Computed values

r2SCAN+rVV10 gives orthorhombic Sb$_2$Se$_3$ (100) deposited on orthorhombic Bi$_2$S$_3$ (100), fit 2 a work of separation of 0.231 J/m², a shortest distance across of 3.23 Å and an interface dipole of -0.103 eV.
r²SCAN predicts that BeNi$_3$Ta$_2$ [#194] has a formation energy of -0.29 eV per atom.
r2SCAN with HSE06 band edges predicts that Ir3Ta on amorphous ZrO2 (remark: a learned potential made the glass; doubtful) has a hole barrier of 3.40 eV.
r2SCAN+rVV10 predicts that Fm-3m CaO(100) on Pm-3m CsPbF3(100) has a work of separation of 0.792 J/m², a shortest distance across of 2.30 Å and an interface dipole of -0.604 eV.
r2SCAN+rVV10 predicts that tetragonal BaTiO$_3$ (110) deposited on cubic ZnSe (110) has a work of separation of 1.05 J/m², a shortest distance across of 2.01 Å and an interface dipole of -1.88 eV.
r2SCAN+rVV10 predicts that Pm-3m FeCo(110) on P-3m1 MgO2H2(0001) (remark: this method failed a lab check: work of separation) has a work of separation of 0.428 J/m².
r2SCAN+rVV10 predicts that eulytite-type Bi$_4$Ge$_3$O$_{12}$ (110) deposited on SiC (110) [F$\bar{4}$3m] has a work of separation of 2.37 J/m², a shortest distance across of 1.62 Å and an interface dipole of -0.246 eV.
r2SCAN+rVV10 with HSE06 band edges gives monolayer WS$_2$ in contact with VSe$_2$ (remark: this method failed a lab check: a barrier's change between two contacts, against spectra) an electron barrier of 1.31 eV and a hole barrier of 0.755 eV.
r2SCAN+rVV10 predicts that Pbam Ru5Si3(110) on Pm-3m SrTiO3(110) (remark: this method failed a lab check: work of separation) has a work of separation of 1.91 J/m².
r2SCAN+rVV10 with HSE06 band edges predicts that the tetragonal Sr$_2$TiO$_4$ (001)/cubic SrTiO$_3$ (100) heterojunction has a valence offset (film less substrate) of -0.526 eV and a conduction offset (film less substrate) of -0.327 eV.
r2SCAN+rVV10 predicts that cubic RbBr (100) deposited on hexagonal K$_3$P (0001) has a work of separation of 0.245 J/m², a shortest distance across of 3.16 Å and an interface dipole of -0.110 eV.
r2SCAN+rVV10 with HSE06 band edges gives a body-centered tetragonal In (001)/tetragonal SnO$_2$ (110) stack (remark: this method failed a lab check: a barrier's change between two metals on one substrate) an electron barrier of -0.372 eV and a hole barrier of 3.23 eV.